[optPBE-vdW] hexagonal Mg2PtAl(0001) surface (P6_3/mmc, hexagonal), 12.9 Å thick film (remark: doubtful): work function = 3.2 eV